Relaxed structures from a DFT study of Pt on Zn's site in Zn2SnO4 (P4122)

They can include metastable forms and reference structures, such as a clean host or a free molecule. Learned potentials proposed many of the starting structures, and made any amorphous part.

A periodic cell (O64PtSn16Zn31, charge +1, net moment 1 μB), relaxed in HSE06 with forces of up to 0.18 eV/Å left:
112
Lattice="6.133 6.133 -8.6148 6.133 -6.133 -8.6148 -6.133 6.133 -8.6148" pbc="T T T"
O 6.051 4.581 -23.656
Zn 4.704 6.128 -23.667
O 4.545 3.212 -21.636
O 4.556 6.071 -21.592
O 7.714 3.206 -21.453
Zn 6.133 4.757 -21.546
Zn 4.574 7.689 -20.446
O 2.936 4.542 -19.473
Sn 7.558 3.078 -19.396
O 6.2 4.572 -19.449
O 2.933 1.587 -19.288
O 6.205 1.574 -19.338
O 9.056 1.603 -19.282
O 2.926 7.704 -19.287
Zn 4.593 4.587 -18.306
O 7.726 0.068 -17.281
O 1.534 2.86 -17.314
O 7.666 2.945 -17.327
O 1.574 6.188 -17.281
O 1.582 9.041 -17.321
O 4.616 0.05 -17.18
O 10.737 0.166 -17.205
Sn 3.127 1.397 -17.24
Zn 6.145 1.383 -17.233
Sn 9.147 1.486 -17.223
O 4.562 6.2 -17.177
Zn 0.005 7.522 -17.227
Sn 3.07 7.562 -17.226
O 4.525 2.933 -17.142
Zn 1.541 4.607 -16.12
Zn 1.565 10.666 -16.131
O -0.089 1.581 -15.2
O 3.204 1.574 -15.185
O 9.334 1.582 -15.168
O 3.204 7.709 -15.166
Zn 4.769 -0.011 -15.068
O 6.059 1.574 -15.131
Sn -1.498 3.105 -15.064
Sn 4.688 3.064 -15.078
Zn 4.747 6.133 -15.075
Zn -1.397 6.151 -15.073
O -0.074 7.714 -15.128
Sn -1.438 9.208 -15.081
O 3.216 -1.596 -14.979
O 9.34 -1.564 -14.99
O 3.191 4.538 -14.987
O -0.094 4.554 -15.031
O 6.048 4.56 -15.022
Zn 1.585 1.556 -14.001
Zn 7.671 1.554 -13.984
Zn 1.554 7.687 -14.002
O 4.551 -2.94 -13.005
O 4.561 -0.078 -12.969
O -1.589 3.195 -13.02
O 4.542 3.2 -13.02
O -1.577 6.061 -12.975
O 4.561 6.059 -12.963
Sn 3.063 -1.441 -12.929
Zn 6.129 -1.388 -12.92
Sn 9.2 -1.438 -12.926
O 1.569 -0.066 -12.894
O 7.704 -0.08 -12.867
Sn -3.071 4.695 -12.913
Sn 3.066 4.689 -12.926
Zn 6.132 4.744 -12.921
Zn -0.002 4.754 -12.923
O 1.575 6.058 -12.878
O 7.72 -2.945 -12.841
O 1.581 3.198 -12.841
O 7.714 3.202 -12.826
Zn -1.541 7.692 -11.863
Zn 4.536 7.683 -11.855
Zn 4.577 1.556 -11.848
O 2.914 -1.571 -10.875
O -3.187 4.526 -10.863
O 2.935 4.556 -10.864
Sn 7.611 -3.06 -10.807
O 6.214 -1.6 -10.81
Zn 1.384 0.01 -10.776
Zn 7.511 -0.003 -10.767
Sn 1.442 3.067 -10.774
Sn 7.576 3.052 -10.768
O 0.08 4.561 -10.83
O 6.217 4.559 -10.813
Zn 1.384 6.135 -10.776
O 6.211 -4.582 -10.661
O 0.073 1.577 -10.723
O 2.929 1.591 -10.681
O 6.203 1.566 -10.719
Zn 4.559 -1.488 -9.725
Zn -1.536 4.552 -9.692
Zn 4.59 4.577 -9.714
O 1.575 0.084 -8.671
O 1.581 2.939 -8.713
O -4.445 6.118 -8.693
Pt 6.136 -4.632 -8.622
O 4.56 0.1 -8.565
Zn -0.001 1.385 -8.619
Sn 3.062 1.46 -8.621
O 4.406 -3.089 -8.505
O -1.584 2.92 -8.518
O 4.54 2.961 -8.525
Zn 1.531 -1.531 -7.543
Zn 1.545 4.571 -7.538
O 3.206 1.598 -6.561
O -0.071 1.564 -6.511
Sn -1.436 3.054 -6.457
O 3.169 -1.559 -6.353
O -0.068 4.548 -6.401
Zn 1.559 1.538 -5.401
O 1.57 -0.065 -4.236
Zn 1.434 -0.043 -2.149

A periodic cell (O64PtSn16Zn31, charge +4), relaxed in HSE06 with forces of up to 0.14 eV/Å left:
112
Lattice="6.133 6.133 -8.6148 6.133 -6.133 -8.6148 -6.133 6.133 -8.6148" pbc="T T T"
O 6.004 4.665 -23.707
Zn 4.772 6.205 -23.486
O 4.55 3.236 -21.636
O 7.69 3.226 -21.452
Sn 3.087 4.72 -21.549
Zn 6.141 4.755 -21.517
O 4.575 6.093 -21.532
O 3.019 4.619 -19.453
Sn 7.507 3.116 -19.395
O 6.196 4.614 -19.433
O 6.158 1.599 -19.303
O 8.957 1.63 -19.296
Sn 1.641 3.207 -19.331
O 2.944 7.688 -19.271
O 2.806 1.563 -19.242
Zn 4.65 4.641 -18.243
O 7.782 0.076 -17.282
O 1.493 0.165 -17.256
Sn 9.101 1.553 -17.257
O 7.707 3 -17.317
O 1.571 6.199 -17.29
O 1.592 9.069 -17.332
O 4.567 0.031 -17.184
Zn 6.129 1.349 -17.237
Sn 3.145 1.41 -17.184
Pt 0.037 1.528 -17.181
O 1.523 2.88 -17.233
Zn 0.001 7.518 -17.221
Sn 3.069 7.574 -17.203
O 4.516 2.937 -17.139
O 4.57 6.227 -17.132
Zn 1.548 10.631 -16.1
Zn 1.548 4.706 -16.045
O 9.478 1.505 -15.251
O 3.249 1.558 -15.156
O 6.097 1.57 -15.164
O 0.025 1.655 -15.189
Sn 4.722 3.069 -15.069
Zn 4.764 6.145 -15.072
Zn -1.397 6.193 -15.057
O 3.195 7.732 -15.148
O -0.082 7.759 -15.134
Sn -1.453 9.243 -15.094
O 3.2 -1.573 -14.987
O 6.078 -1.581 -15.002
O 9.36 -1.515 -14.994
Zn 4.796 -0.011 -15.034
Sn -1.451 3.133 -15.022
O 3.2 4.518 -14.994
O -0.097 4.602 -15.009
O 6.064 4.566 -15.001
Zn 7.662 1.527 -13.976
Zn 1.53 7.703 -14.013
Zn 1.683 1.569 -13.929
O 4.53 -2.938 -13.011
O -1.581 3.196 -13.006
O 4.548 3.188 -13.016
Sn 3.045 4.666 -12.953
O 4.54 6.032 -12.99
O -1.595 6.07 -12.971
Sn 3.057 -1.431 -12.926
Zn 6.143 -1.44 -12.914
O 1.569 -0.063 -12.879
O 4.589 -0.11 -12.948
Zn 6.137 4.74 -12.929
Zn -0.005 4.78 -12.894
O 1.585 6.078 -12.875
O 7.746 -2.946 -12.752
O 7.703 -0.093 -12.848
O 1.564 3.206 -12.834
O 7.764 3.168 -12.849
Zn 4.178 7.667 -12.084
Zn 4.578 1.528 -11.859
Zn -1.522 7.7 -11.9
Zn -1.532 1.579 -11.776
O 2.927 -1.587 -10.865
O -3.18 4.529 -10.854
O 2.941 4.544 -10.89
O 6.275 4.502 -10.861
O 6.23 -1.703 -10.768
Zn 1.4 0.033 -10.765
Zn 7.52 0.029 -10.769
Sn 7.618 3.004 -10.79
Sn 1.443 3.075 -10.761
O 0.091 4.581 -10.82
Zn 1.359 6.152 -10.79
O 0.087 1.59 -10.695
O 2.946 1.604 -10.671
O 6.202 1.553 -10.716
Zn 4.609 4.209 -9.966
Zn 4.557 -1.454 -9.748
Zn -1.516 4.528 -9.695
O 4.8 6.409 -9.303
O 1.566 0.091 -8.665
O 1.601 2.949 -8.705
Zn 0.007 1.413 -8.597
Sn 3.054 1.441 -8.605
O 4.649 -3.267 -8.53
O 4.555 0.072 -8.55
O -1.581 2.924 -8.517
O 4.55 2.924 -8.532
Zn 1.523 -1.486 -7.524
Zn 1.555 4.562 -7.532
O -0.067 1.587 -6.483
O 3.206 1.618 -6.545
Sn -1.438 3.074 -6.472
O 3.184 -1.604 -6.373
Zn 1.554 1.549 -5.38
Sn 3.059 -1.44 -4.308
O 1.564 -0.056 -4.192
Zn 1.518 -0.134 -2.136
O -0.616 0.938 -1.739

A periodic cell (O64PtSn16Zn31, charge +1, net moment 1 μB), relaxed in HSE06:
112
Lattice="6.133 6.133 -8.6148 6.133 -6.133 -8.6148 -6.133 6.133 -8.6148" pbc="T T T"
Zn 4.691 6.087 -23.699
O 4.542 3.198 -21.639
O 4.557 6.064 -21.612
Zn 6.126 4.739 -21.542
O 7.717 3.197 -21.443
Zn 4.568 7.668 -20.449
O 2.956 4.566 -19.496
Sn 7.571 3.061 -19.385
O 6.209 4.555 -19.441
O 2.928 1.578 -19.296
O 6.201 1.57 -19.334
O 9.055 1.571 -19.277
O 2.921 7.728 -19.288
Zn 4.593 4.596 -18.304
O 7.644 0.049 -17.281
O 1.524 0.158 -17.259
O 7.735 2.929 -17.322
O 1.718 3.037 -17.342
O 1.565 6.229 -17.282
O 1.587 9.088 -17.323
O 10.573 -0.017 -17.155
O 4.533 0.062 -17.181
Zn 6.114 1.383 -17.23
Sn 9.134 1.394 -17.221
Sn 3.11 1.477 -17.24
O 4.549 6.212 -17.177
Sn 3.063 7.587 -17.228
O 4.593 2.937 -17.134
Zn 7.666 4.583 -16.156
Zn 1.565 4.639 -16.124
Zn 1.535 10.703 -16.133
O -0.085 1.545 -15.18
O 3.202 1.599 -15.181
O 9.322 1.582 -15.172
O 3.196 7.721 -15.167
Zn 4.744 -0.003 -15.072
O 6.052 1.57 -15.122
Sn 4.7 3.074 -15.065
Zn -1.386 6.125 -15.082
Zn 4.741 6.138 -15.072
O -0.078 7.694 -15.128
Sn -1.451 9.179 -15.082
O 3.19 -1.583 -14.985
Sn -1.485 3.064 -15.047
O -0.09 4.527 -15.038
O 3.211 4.557 -14.973
O 6.059 4.567 -15.014
O -0.093 10.687 -15.035
Zn 1.591 1.546 -13.99
Zn 7.665 1.553 -13.981
Zn 1.548 7.684 -14
O 4.543 -2.938 -13.007
O 4.552 -0.079 -12.97
O -1.598 3.187 -13.011
O 4.543 3.203 -13.009
O -1.577 6.047 -12.981
O 4.556 6.062 -12.953
Sn 3.06 -1.446 -12.924
Zn 6.127 -1.386 -12.925
Sn 9.199 -1.439 -12.937
O 1.565 -0.079 -12.885
O 7.702 -0.078 -12.871
Zn -0.002 4.739 -12.928
Sn 3.062 4.689 -12.918
Zn 6.125 4.754 -12.915
O 1.565 6.051 -12.879
O 7.717 -2.94 -12.825
O 1.575 3.191 -12.842
O 7.714 3.209 -12.825
Zn -1.543 7.682 -11.867
Zn 4.572 1.55 -11.847
Zn 4.539 7.685 -11.848
O 2.934 -1.599 -10.863
O 2.911 4.533 -10.868
O -3.214 4.563 -10.856
Sn 7.623 -3.037 -10.781
O 6.221 -1.585 -10.816
Zn 1.377 -0.005 -10.773
Zn 7.523 0.014 -10.773
Sn 1.43 3.05 -10.776
Sn 7.564 3.071 -10.765
O 0.061 4.543 -10.832
O 6.21 4.577 -10.807
Zn 1.356 6.118 -10.78
O 6.215 -4.559 -10.652
O 0.064 1.56 -10.723
O 2.921 1.572 -10.681
O 6.201 1.576 -10.72
Zn 4.584 -1.528 -9.731
Zn 4.563 4.529 -9.715
Zn -1.552 4.566 -9.694
O 1.562 0.063 -8.67
O 1.578 2.915 -8.716
Pt 6.124 -4.639 -8.606
O 4.551 0.05 -8.568
Zn -0.006 1.382 -8.614
Sn 3.056 1.423 -8.622
Zn 6.12 1.385 -8.62
O 4.587 -3.275 -8.536
O -1.588 2.933 -8.518
O 4.544 2.902 -8.527
Zn 1.529 4.549 -7.544
O 3.198 1.566 -6.561
O -0.081 1.573 -6.51
Sn -1.449 3.064 -6.458
O 3.19 -1.599 -6.373
O 3.18 4.52 -6.371
O -0.086 4.556 -6.404
Zn 1.55 1.552 -5.401
Sn 3.057 -1.438 -4.304
O 1.569 -0.065 -4.256
Zn 1.425 -0.01 -2.18

A periodic cell (O64PtSn16Zn31, charge +4), relaxed in DD-RSH-CAM with forces of up to 0.13 eV/Å left:
112
Lattice="6.133 6.133 -8.6148 6.133 -6.133 -8.6148 -6.133 6.133 -8.6148" pbc="T T T"
O 5.991 4.651 -23.694
Zn 4.766 6.202 -23.474
O 4.544 3.236 -21.645
Sn 3.086 4.709 -21.548
Zn 6.144 4.743 -21.511
O 4.57 6.075 -21.528
O 7.702 3.222 -21.438
O 3.023 4.617 -19.46
Sn 7.52 3.114 -19.394
O 6.216 4.605 -19.43
O 6.179 1.604 -19.307
O 8.963 1.634 -19.285
Sn 1.652 3.215 -19.331
O 2.943 7.701 -19.26
O 2.787 1.569 -19.228
Zn 4.66 4.65 -18.245
O 7.785 0.096 -17.281
O 1.484 0.187 -17.254
Sn 9.102 1.562 -17.26
O 7.716 3 -17.327
O 1.58 6.22 -17.285
O 1.598 9.071 -17.34
O 4.55 0.054 -17.19
Sn 3.131 1.423 -17.183
Zn 6.122 1.362 -17.238
Pt 0.036 1.536 -17.175
O 1.511 2.877 -17.247
Zn 0.002 7.531 -17.222
Sn 3.071 7.588 -17.204
O 4.501 2.937 -17.133
O 4.564 6.245 -17.136
Zn 1.54 10.634 -16.093
Zn 1.543 4.716 -16.042
O 9.488 1.51 -15.271
O 3.243 1.567 -15.168
O 6.07 1.575 -15.162
O 0.013 1.658 -15.195
O 3.195 7.741 -15.16
Sn 4.707 3.069 -15.071
Zn 4.753 6.146 -15.075
Zn -1.406 6.188 -15.062
O -0.098 7.762 -15.132
Sn -1.459 9.239 -15.093
O 3.199 -1.583 -14.974
O 9.362 -1.524 -14.978
Zn 4.775 -0.014 -15.039
Sn -1.455 3.127 -15.028
O 3.197 4.513 -14.984
O -0.111 4.592 -15.011
O 6.044 4.559 -15.009
Zn 7.639 1.526 -13.969
Zn 1.524 7.698 -14.017
Zn 1.678 1.561 -13.926
O 4.519 -2.943 -13.022
O -1.584 3.192 -13.021
O 4.54 3.187 -13.029
Sn 3.044 4.655 -12.953
O -1.598 6.049 -12.974
O 4.529 6.016 -12.995
Sn 3.06 -1.442 -12.925
Zn 6.144 -1.445 -12.919
O 1.58 -0.081 -12.875
O 4.582 -0.125 -12.95
Zn 6.136 4.731 -12.934
Zn -0.001 4.764 -12.894
O 1.591 6.063 -12.875
O 7.713 -0.107 -12.848
O 1.574 3.204 -12.821
O 7.769 3.169 -12.837
O 7.755 -2.942 -12.74
Zn 4.179 7.655 -12.083
Zn 4.584 1.521 -11.86
Zn -1.504 7.691 -11.908
Zn -1.527 1.572 -11.774
O 2.929 -1.595 -10.873
O -3.18 4.524 -10.867
O 2.942 4.531 -10.902
O 6.287 4.498 -10.862
O 6.253 -1.695 -10.768
Zn 1.41 0.034 -10.761
Zn 7.537 0.041 -10.769
Sn 7.625 3.01 -10.789
Sn 1.452 3.073 -10.76
O 0.108 4.573 -10.819
Zn 1.372 6.148 -10.788
O 0.102 1.596 -10.695
O 2.948 1.612 -10.659
O 6.219 1.565 -10.719
Zn 4.615 4.218 -9.966
Zn 4.567 -1.446 -9.752
Zn -1.512 4.536 -9.694
O 4.812 6.43 -9.295
O 1.574 0.108 -8.662
O 1.609 2.95 -8.715
O 4.55 0.09 -8.554
Zn 0.008 1.424 -8.596
Sn 3.056 1.452 -8.606
O 4.651 -3.278 -8.524
O -1.587 2.927 -8.506
O 4.545 2.926 -8.524
Zn 1.518 -1.482 -7.524
Zn 1.552 4.568 -7.532
O 3.208 1.624 -6.558
O -0.083 1.593 -6.483
Sn -1.446 3.072 -6.47
O 3.188 -1.617 -6.366
O -0.074 4.548 -6.389
Zn 1.551 1.544 -5.382
Sn 3.062 -1.455 -4.311
O 1.575 -0.078 -4.203
Zn 1.524 -0.14 -2.142
O -0.613 0.943 -1.713

A periodic cell (O64PtSn16Zn31, charge +2), relaxed in DD-RSH-CAM with forces of up to 0.18 eV/Å left:
112
Lattice="6.133 6.133 -8.6148 6.133 -6.133 -8.6148 -6.133 6.133 -8.6148" pbc="T T T"
O 6.024 4.57 -23.644
Zn 4.691 6.111 -23.643
O 4.534 3.206 -21.642
O 4.554 6.052 -21.585
Zn 6.133 4.732 -21.528
O 7.725 3.201 -21.427
Zn 4.583 7.674 -20.428
O 2.935 4.529 -19.484
Sn 7.582 3.072 -19.382
O 6.229 4.556 -19.431
O 2.911 1.59 -19.272
O 6.225 1.579 -19.313
O 9.066 1.592 -19.261
O 2.922 7.726 -19.275
Zn 4.602 4.61 -18.306
O 7.728 0.067 -17.273
O 1.481 0.184 -17.264
O 1.491 2.859 -17.317
O 7.754 2.942 -17.327
O 1.575 6.222 -17.28
O 1.592 9.078 -17.334
O 4.536 0.067 -17.19
O 10.782 0.181 -17.198
Sn 3.11 1.448 -17.24
Zn 6.132 1.372 -17.231
Sn 9.155 1.448 -17.222
O 4.549 6.228 -17.18
Sn 3.065 7.586 -17.226
O 4.511 2.942 -17.135
Zn 1.537 4.658 -16.095
Zn 1.527 10.673 -16.113
O -0.083 1.566 -15.229
O 3.198 1.592 -15.202
O 9.352 1.589 -15.19
O 3.198 7.727 -15.178
Zn 4.738 -0.007 -15.068
O 6.039 1.58 -15.149
Sn 4.682 3.073 -15.08
Zn -1.399 6.146 -15.075
Zn 4.734 6.14 -15.08
O -0.09 7.716 -15.128
Sn -1.452 9.196 -15.078
O 3.191 -1.59 -14.977
O 9.342 -1.577 -14.98
Sn -1.484 3.082 -15.038
O -0.109 4.535 -15.025
O 3.192 4.535 -14.974
O 6.035 4.557 -15.031
Zn 1.616 1.544 -13.97
Zn 7.657 1.548 -13.987
Zn 1.548 7.683 -13.999
O 4.538 -2.937 -13.022
O 4.549 -0.092 -12.973
O -1.597 3.189 -13.02
O 4.539 3.201 -13.035
O -1.582 6.038 -12.974
O 4.556 6.042 -12.965
Sn 3.064 -1.453 -12.925
Zn 6.128 -1.39 -12.937
Sn 9.202 -1.445 -12.928
O 1.576 -0.091 -12.883
O 7.713 -0.095 -12.873
Zn 0.002 4.743 -12.91
Sn 3.068 4.68 -12.923
Zn 6.131 4.732 -12.935
O 1.582 6.041 -12.875
O 7.727 -2.944 -12.828
O 1.593 3.196 -12.825
O 7.729 3.206 -12.82
Zn -1.526 7.681 -11.86
Zn 4.515 7.677 -11.877
Zn 4.583 1.55 -11.848
O 2.939 -1.598 -10.874
O 2.94 4.543 -10.871
O -3.211 4.556 -10.867
Sn 7.615 -3.051 -10.811
O 6.239 -1.598 -10.823
Zn 1.396 0.007 -10.767
Zn 7.53 0.013 -10.773
Sn 1.453 3.063 -10.768
Sn 7.583 3.063 -10.77
O 0.097 4.552 -10.823
O 6.24 4.569 -10.819
Zn 1.392 6.126 -10.78
O 0.093 1.58 -10.718
O 2.933 1.594 -10.669
O 6.221 1.583 -10.719
O 6.215 -4.567 -10.619
Zn 4.593 -1.474 -9.753
Zn 4.604 4.539 -9.735
Zn -1.535 4.552 -9.701
O 1.581 0.095 -8.667
O 1.595 2.929 -8.722
Pt 6.128 -4.619 -8.617
O 4.555 0.09 -8.567
Zn -0.001 1.398 -8.616
Zn 6.132 1.404 -8.616
Sn 3.065 1.453 -8.622
O 4.637 -3.27 -8.53
O -1.597 2.929 -8.511
O 4.539 2.945 -8.514
Zn 1.529 -1.523 -7.541
Zn 1.533 4.553 -7.532
O 3.209 1.593 -6.573
O -0.095 1.58 -6.514
Sn -1.455 3.063 -6.464
O 3.196 -1.604 -6.363
O -0.099 4.552 -6.41
Zn 1.548 1.541 -5.42
Sn 3.061 -1.445 -4.304
O 1.576 -0.081 -4.263
Zn 1.44 -0.023 -2.204

A periodic cell (O64PtSn16Zn31, charge +1, net moment 1 μB), relaxed in DD-RSH-CAM:
112
Lattice="6.133 6.133 -8.6148 6.133 -6.133 -8.6148 -6.133 6.133 -8.6148" pbc="T T T"
Zn 4.68 6.085 -23.7
O 4.534 3.198 -21.649
O 4.551 6.047 -21.612
Zn 6.126 4.728 -21.542
O 7.724 3.197 -21.432
Zn 4.574 7.664 -20.449
O 2.955 4.557 -19.507
Sn 7.58 3.061 -19.385
O 6.227 4.55 -19.439
O 2.926 1.586 -19.284
O 6.217 1.577 -19.336
O 9.055 1.579 -19.268
O 2.922 7.736 -19.278
Zn 4.598 4.601 -18.304
O 1.72 3.034 -17.351
O 7.651 0.068 -17.28
O 1.525 0.18 -17.256
O 7.743 2.929 -17.333
O 1.571 6.245 -17.281
O 1.594 9.088 -17.333
O 10.568 0.001 -17.156
O 4.525 0.082 -17.182
Zn 6.114 1.394 -17.231
Sn 9.135 1.404 -17.223
Sn 3.107 1.488 -17.239
O 4.544 6.229 -17.179
Sn 3.063 7.595 -17.228
O 4.583 2.936 -17.123
Zn 7.662 4.589 -16.156
Zn 1.561 4.642 -16.127
Zn 1.529 10.706 -16.132
O -0.101 1.551 -15.188
O 3.202 1.607 -15.191
O 9.323 1.591 -15.185
O 3.196 7.729 -15.178
Zn 4.733 -0.004 -15.072
O 6.035 1.577 -15.12
Sn -1.491 3.063 -15.05
Sn 4.691 3.074 -15.066
Zn -1.398 6.124 -15.083
Zn 4.73 6.138 -15.073
O -0.096 7.7 -15.127
Sn -1.461 9.179 -15.082
O 3.19 -1.592 -14.973
O -0.107 4.52 -15.04
O 3.211 4.55 -14.963
O 6.043 4.561 -15.015
O -0.11 10.679 -15.036
Zn 1.587 1.54 -13.99
Zn 7.66 1.547 -13.983
Zn 1.542 7.678 -14
O 4.535 -2.939 -13.018
O 4.546 -0.096 -12.969
O -1.605 3.186 -13.025
O 4.536 3.203 -13.02
O -1.583 6.029 -12.981
O 4.549 6.045 -12.953
Sn 3.061 -1.456 -12.924
Zn 6.128 -1.397 -12.926
Sn 9.199 -1.448 -12.936
O 1.572 -0.096 -12.886
O 7.708 -0.095 -12.873
Zn -0.003 4.727 -12.928
Sn 3.061 4.68 -12.919
Zn 6.125 4.743 -12.916
O 1.57 6.033 -12.88
O 7.725 -2.94 -12.812
O 1.584 3.189 -12.831
O 7.722 3.209 -12.814
Zn -1.539 7.676 -11.865
Zn 4.578 1.544 -11.846
Zn 4.542 7.678 -11.848
O 2.935 -1.607 -10.874
O 2.912 4.525 -10.879
O -3.214 4.556 -10.867
Sn 7.63 -3.036 -10.778
O 6.238 -1.589 -10.816
Zn 1.388 -0.005 -10.772
Zn 7.534 0.016 -10.774
Sn 1.439 3.051 -10.776
Sn 7.574 3.072 -10.765
O 0.078 4.537 -10.831
O 6.226 4.571 -10.806
Zn 1.367 6.118 -10.78
O 0.081 1.567 -10.724
O 2.921 1.58 -10.67
O 6.218 1.584 -10.721
O 6.23 -4.549 -10.64
Zn 4.59 -1.52 -9.733
Zn 4.567 4.535 -9.713
Zn -1.547 4.573 -9.694
O 1.568 0.08 -8.669
O 1.585 2.915 -8.726
Pt 6.124 -4.633 -8.603
O 4.544 0.068 -8.57
Zn -0.006 1.394 -8.614
Sn 3.056 1.434 -8.621
Zn 6.121 1.396 -8.62
O 4.587 -3.282 -8.527
O -1.596 2.933 -8.508
O 4.536 2.902 -8.516
Zn 1.524 4.556 -7.544
O 3.197 1.574 -6.572
O -0.098 1.579 -6.508
Sn -1.458 3.064 -6.458
O 3.191 -1.608 -6.362
O -0.103 4.549 -6.405
O 3.182 4.514 -6.36
Zn 1.544 1.546 -5.4
Sn 3.057 -1.448 -4.304
O 1.574 -0.082 -4.255
Zn 1.432 -0.009 -2.178

A periodic cell (O64PtSn16Zn31), relaxed in DD-RSH-CAM with forces of up to 0.15 eV/Å left:
112
Lattice="6.133 6.133 -8.6148 6.133 -6.133 -8.6148 -6.133 6.133 -8.6148" pbc="T T T"
Zn 4.697 6.067 -23.763
O 4.544 3.191 -21.65
O 4.553 6.046 -21.649
Zn 6.12 4.722 -21.549
O 7.73 3.195 -21.433
Zn 4.57 7.654 -20.474
O 2.978 4.604 -19.54
O 6.215 1.578 -19.362
Sn 1.511 3.123 -19.35
Sn 7.581 3.054 -19.382
O 6.223 4.543 -19.439
O 2.933 1.59 -19.286
O 9.055 1.565 -19.273
O 2.928 7.749 -19.281
Zn 4.576 4.584 -18.291
O 2.023 3.25 -17.404
O 7.566 0.085 -17.297
O 1.548 0.197 -17.255
O 7.757 2.92 -17.338
O 1.567 6.28 -17.277
O 1.604 9.108 -17.335
O 4.505 0.098 -17.174
Zn 6.1 1.415 -17.23
Sn 9.136 1.352 -17.226
Pt -0.003 1.514 -17.221
Sn 3.1 1.533 -17.23
O 4.541 6.234 -17.175
Sn 3.066 7.611 -17.23
O 4.674 2.925 -17.105
Zn 7.667 4.568 -16.16
Zn 1.578 4.66 -16.129
O -0.109 1.547 -15.178
O 3.205 1.63 -15.18
O 9.308 1.599 -15.186
O 3.2 7.74 -15.177
Zn 4.738 0 -15.078
O 6.035 1.575 -15.084
Sn -1.491 3.051 -15.069
Sn 4.707 3.08 -15.051
O -0.103 4.517 -15.05
Zn -1.4 6.112 -15.087
Zn 4.733 6.141 -15.066
O -0.098 7.688 -15.121
Sn -1.468 9.165 -15.081
O 3.193 -1.588 -14.973
O 6.057 4.569 -15.001
O -0.105 10.657 -15.043
O 3.235 4.569 -14.947
Zn 1.566 1.54 -14.009
Zn 7.67 1.55 -13.982
Zn 1.541 7.68 -13.999
O 4.538 -2.934 -13.016
O 4.547 -0.099 -12.966
O -1.607 3.186 -13.035
O 4.539 3.208 -13.006
O -1.582 6.025 -12.982
Sn 3.06 -1.455 -12.925
Zn 6.136 -1.403 -12.919
Sn 9.197 -1.449 -12.943
O 1.569 -0.099 -12.892
O 7.706 -0.09 -12.877
Zn -0.005 4.715 -12.94
Sn 3.061 4.683 -12.914
Zn 6.127 4.756 -12.902
O 1.564 6.029 -12.886
O 4.55 6.052 -12.94
O 7.718 -2.937 -12.785
O 1.578 3.185 -12.841
O 7.722 3.215 -12.809
Zn -1.548 7.677 -11.867
Zn 4.58 1.54 -11.847
Zn 4.565 7.686 -11.828
O 2.934 -1.61 -10.877
O 2.894 4.509 -10.892
O -3.213 4.562 -10.868
O 6.241 -1.572 -10.801
Zn 1.379 -0.017 -10.777
Zn 7.548 0.024 -10.777
Sn 1.43 3.042 -10.786
Sn 7.574 3.083 -10.762
O 0.063 4.525 -10.838
O 6.22 4.575 -10.796
Zn 1.345 6.112 -10.778
O 6.242 -4.524 -10.655
O 0.073 1.557 -10.733
O 2.916 1.569 -10.674
O 6.222 1.59 -10.725
Zn 4.589 -1.555 -9.719
Zn 4.548 4.511 -9.709
Zn -1.554 4.597 -9.686
O 1.559 0.069 -8.672
O 1.584 2.905 -8.735
O 4.537 0.048 -8.573
Zn -0.007 1.391 -8.614
Sn 3.051 1.414 -8.621
Zn 6.111 1.392 -8.624
O 4.558 -3.293 -8.534
O -1.59 2.941 -8.507
O 4.545 2.854 -8.517
O 4.141 5.892 -8.452
Zn 1.548 4.578 -7.569
Zn -4.601 4.607 -7.532
O 3.192 1.551 -6.57
O -0.095 1.581 -6.503
Sn -1.45 3.072 -6.456
O 3.193 -1.607 -6.363
O -0.095 4.552 -6.409
O 3.145 4.445 -6.335
Zn 1.545 1.56 -5.379
Sn 3.057 -1.447 -4.306
O 1.577 -0.078 -4.247
Zn 1.428 0.015 -2.156
